HSE06 gives vacant O site near the boundary between Al$_2$O$_3$ and Al$_{0.25}$Ga$_{0.75}$N(0001) (1.7 Å into the amorphous Al2O3 from interface 2, the N face, (000-1), of Al0.25Ga0.75N against Al2O3, total charge +1, reaction: H in the O vacancy → the vacancy + H on a nearby anion) (remark: one path at one site in one model; the products have a lower arrangement; not checked against measurements) a ΔE = E$_{final}$ − E$_{initial}$ of 2.46 eV. HISS gives a germanium dangling bond with three oxygen neighbors close to the interface of nitrided GeO$_2$ with Ge(001) (5.1 Å into the amorphous GeO2 from interface 1, total charge 0, reaction: Ge• + H2O → Ge-OH + H) (remark: one path at one site in one model; the released atom ends up bonded, not free; an end point may not be fully relaxed; the path dips below its end; not checked against measurements) a ΔE = E$_{final}$ − E$_{initial}$ of 0.02 eV. RPBE gives an O dangling bond (backed by two Al) near the interface of amorphous Al$_2$O$_3$ on monolayer MoS$_2$ (1.6 Å into the amorphous Al2O3 from interface 1, total charge 0, reaction: O-H + H′2 → O-H′ + HH′) (remark: one path at one site in one model; an end point may not be fully relaxed; the path dips below its start; not checked against measurements) a ΔE = E$_{final}$ − E$_{initial}$ of 0.01 eV. HSE06 predicts that a Ga DB backed by three N atoms near the interface of SiO$_2$ with the polar faces of GaN (0.7 Å into the GaN from interface 1, the Ga face, (0001), of GaN against SiO2, total charge 0, reaction: among the atoms of Ga-H + HF, a step that breaks Ga-H and F-H and forms Ga-F, Ga-H and H-H) (remark: one path at one site in one model; an end point may not be fully relaxed; the path dips below its start; the path dips below its end; not checked against measurements) has a ΔE = E$_{final}$ − E$_{initial}$ of 0.16 eV. RPBE gives a threefold-coordinated N with a dangling bond (bonded to two Ga and one Al) near Si$_3$N$_4$/Al$_{0.25}$Ga$_{0.75}$N interfaces on polar Al$_{0.25}$Ga$_{0.75}$N faces (0.8 Å into the Al0.25Ga0.75N from interface 2, the N face, (000-1), of Al0.25Ga0.75N against Si3N4, total charge 0, reaction: N-H + H′2 → N-H′ + HH′) (remark: one path at one site in one model; not checked against measurements) a ΔE = E$_{final}$ − E$_{initial}$ of 0.00 eV. r²SCAN+rVV10 gives a regular Al-O bond near the interface of Al$_2$O$_3$-covered GaN(0001) (1.1 Å into the amorphous Al2O3 from interface 2, the N face, (000-1), of GaN against Al2O3, total charge 0, reaction: among the atoms of Al-O + HF, a step that breaks Al-O and O-H and forms Al-O and O-H) (remark: one path at one site in one model; not checked against measurements) a ΔE = E$_{final}$ − E$_{initial}$ of 0.39 eV. HSE06 gives a Si_3≡C• defect near the interface of SiO$_2$ on the polar faces of 4H-SiC (0.8 Å into the 4H-SiC from interface 2, the C face, (000-1), of 4H-SiC against SiO2, total charge 0, reaction: C-H + H2O → C-OH + H2) (remark: one path at one site in one model; not checked against measurements) a ΔE = E$_{final}$ − E$_{initial}$ of 2.41 eV.